Crystal	Space group	System	Theory	Result
Sr2Ni2SnSi3	Cm	-	HSE	E_form -0.5 eV/atom
ordered Cd0.5Zn0.5S	No. 119	Zn-site Al, 1 of 8 replaced	HSE	calculated maximum gap around the Fermi energy 2.324 eV; calculated occupied-unoccupied gap 0.000 eV
Sc3GaAl4N8	No. 8	Sc-site Sr (site 1 of 3), 1 of 6 replaced	MACE-MPA-0+D3(BJ) (machine-learned potential)	substitution energy E_sub 4.1 eV
Fe2CoNi3	Cmmm	(010) surface, 10.4 Å film	HSE	net magnetization 1.8 Bohr magnetons per atom
InB3P2As2	No. 38	neutral P-on-As antisite, 72 atoms per supercell	r²SCAN	DOS near E_F (about ±0.4 eV) 0.036 states/eV per atom
MoPd6Zn	No. 123	Mo-site W, 1 of 4 replaced	r2SCAN+rVV10+SOC	DOS near E_F (about ±0.4 eV) 0.531 states/eV per atom
(010) Pd5Au surface	No. 12	12.4 Å thick film	r²SCAN	E_surf 1.8 J/m2
ordered Hf0.75Ti0.25Au	No. 42	-	MACE-MPA-0 (machine-learned potential)	bulk modulus B_0 128 GPa